DFT results

Compound	Space group	Method	Result
LaBaCl₅	C2/c, #15	r²SCAN+rVV10	calculated V(∂Eg^dir/∂V) -1.75 eV; bulk modulus 40.5 GPa
Ga₃In₆Ag	P2₁/c, #14	r²SCAN	plasma frequency 5.29 eV; Fermi velocity vF (rms) 8.07 ×10⁵ m/s; resistivity–mean free path product (ρλ) 15.0 ×10⁻¹⁶ Ω m²; minimum plasma frequency 5.08 eV; maximum Drude plasma frequency 5.48 eV; product of resistivity and electron mean free path along the most favourable axis 14.4 ×10⁻¹⁶ Ω m²
AuY₈Ge₃Te₄	R-3m, #166	r²SCAN+rVV10	Ge 4p PDOS per atom integrated over occupied states 3.3; occupied Ge 4p band center relative to the Fermi level -1.67 eV; Te 5s PDOS per atom integrated over occupied states 1.6; occupied Te 5s band center relative to the Fermi level -12.11 eV; Te 5p PDOS per atom integrated over occupied states 4.6; occupied Te 5p band center relative to the Fermi level -3.75 eV
Y₂RbCsS₄	P-6m2, #187	r²SCAN+rVV10 shifted to the HSE06 gap	photon energy at which the direct absorption coefficient reaches 1 μm⁻¹ 3.91 eV; calculated energy difference ΔE (absorption onset minus band gap) 0.69 eV; photon energy at which the direct absorption coefficient reaches 10 μm⁻¹ 4.00 eV; direct absorption coefficient at 589 nm 0.00 per μm; maximum theoretical PV efficiency for a 0.5-micrometer-thick absorber (direct absorption only) 0.1 %
Co₄La₂Ge₃P	P4mm, #99	r²SCAN + SOC	magneto-crystalline anisotropy energy density K_MCA -1.12 MJ/m³; magnetic anisotropy energy (MAE) -0.29 meV per magnetic atom; net spin magnetization 0.23 T
Na2CaPaF8	I-4m2	r²SCAN	magnetic moment per atom 0.08 Bohr magnetons per atom
Ni₄MgAs₂	P4₂/mnm, #136	r²SCAN	reflectivity (450 nm) 45 %; reflectivity (550 nm) 48 %; reflectivity (633 nm) 54 %; reflectivity (650 nm) 55 %
IrNi₄Fe₃	C2/m, #12	r²SCAN	(ρλ)_max (worst transport axis) 12.2 ×10⁻¹⁶ Ω m²; spin polarization of the current 46 %